Calculated properties

Al1 Co1 Pt1 Rh1 [Pmmm], parallel spin alignment by vdW-DF2 (remark: doubtful: it relaxed to a cell whose proportions differ from the given one's by over 8%) → magnetic moment 0.59 μB/atom
Mo1 Nb2 Ru1 [P4/mmm] by r2SCAN (remark: doubtful) → average vF 4.163 10⁵ m/s
Mo5 Ni1 Pt1 Ti1 [Pmm2] by EAM (force field) → K0 208 GPa
P1 S2 Sb1 Se2 [P1] by PBEsol (remark: doubtful) → ε(0) 22.4